DFT results

We ran HSE06 on the (11-20) surface of Rh2Au3Zn4 (P-3m1, No. 164) (film thickness 8.6 Å) and found that its vacuum work function is 4.7 eV. We ran r2SCAN on TlCdAsBr6 (P312) and found that its E_form is -0.9 eV atom⁻¹. When Cd3Zn3TeS3Se2 (Cm) is calculated with PET-OMat-S (machine-learned potential), the E_form is -0.6 eV atom⁻¹. We ran PBEsol on SrCaIrGaO6 (Cm, No. 8) and found that its net magnetic moment μ is 0.2 μ_B/atom. When substitutional lanthanum on the barium site (La_Ba) (14-fold site) in Ba3Ag2 (R-3, No. 148) (site fraction 1/18) is calculated with PBEsol, the density of states N(E) averaged over approximately EF ± 0.4 eV is 1.013 states/eV per atom. We ran PBEsol on the (100) surface of Ni3Al (Pmmn, No. 59) (film thickness 4.0 Å) and found that its γ_surf is 2.1 J/m². When the (110) surface of MgSc2Ir (Fm-3m, No. 225) (film thickness 4.7 Å) is calculated with r2SCAN, the vacuum work function is 3.7 eV. When Cd2ZnS2Te (Cm, No. 8) is calculated with HSE06, the calculated width of the largest electronic gap close to EF is 1.499 eV and the calculated occupied-unoccupied gap is 1.499 eV. We ran PBEsol on Al substituting for Ga in Ti4Ru5Ga (P4/mmm) (1 in 4) and found that its energy of substitution is -0.6 eV. We ran r2SCAN on TlSe-type KInS2 (I4/mcm) and found that its hole eff. mass (directional harmonic avg.) is 1.029 mₑ. We ran v2-sregTM on Sc6RuTe2 (P31m, No. 157) and found that its density of states N(E) averaged over approximately EF ± 0.4 eV is 0.950 states/eV per atom. We ran HSE06 on substitutional germanium on the silicon site (Ge_Si) in Y2PtSi3 (P6/mmm, No. 191) (site fraction 1/12) (remark: doubtful: it includes the strain energy of another functional's geometry) and found that its energy of substitution is 0.3 eV. We ran optB88-vdW on substitutional zinc on the cadmium site (Zn_Cd) (site 4 of 4) in MgCd2S3 (Cm, No. 8) (site fraction 1/12) and found that its calculated width of the largest electronic gap close to EF is 1.673 eV and its calculated occupied-unoccupied gap is 1.673 eV. When the (010) surface of TiCu3O4 (Cm, No. 8) (film thickness 7.3 Å) is calculated with r2SCAN, the γ_surf is 0.7 J/m². When a freestanding sheet of Zr2VSe6 is calculated with PBEsol, the vacuum work function is 5.5 eV. We ran r2SCAN on Pt3Ag7 (Pmm2, No. 25) and found that its E_form is 0.0 eV atom⁻¹. We ran r2SCAN on AuCu2Zn (F222) and found that its bulk modulus B0 is 149 GPa. When Li2RaGeSe4 (I-42m) is calculated with MS0 (remark: doubtful: it includes the strain energy of another functional's geometry), the E_form is -1.2 eV atom⁻¹. When AcGaF6 (R-3m, No. 166) is calculated with HSE06, the E_form is -3.6 eV atom⁻¹. When substitutional molybdenum on the niobium site (Mo_Nb) in tetragonal KNbO3 (site fraction 1/6) is calculated with TM (remark: doubtful: it includes the strain energy of another functional's geometry), the energy of substitution is 3.1 eV. When Pb4MgSeS4 (I4/m) is calculated with r2SCAN, the density ρ is 6.874 g/cm3, the mean NN distance is 2.738 Å, the unit-cell parameter a is 9.315 Å, the length of lattice vector c is 5.903 Å, the avg. distance from S to its 6 NNs is 2.951 Å and the avg. distance from Se to its 6 NNs is 2.978 Å. We ran HSE06+D3 on ordered InSe0.75S0.25 (P2/m, No. 10) and found that its calculated bandgap is 1.4 eV. When a neutral F interstitial in KBa2O6I (R-3) (30-atom cell) is calculated with r2SCAN, the largest displacement magnitude among host-lattice atoms is 0.626 Å. When substitutional rhodium on the silicon site (Rh_Si) in orthorhombic BeSiN2 (Pna21, No. 33) (site fraction 1/8) is calculated with r²SCAN+D3(BJ), the energy of substitution is 7.6 eV.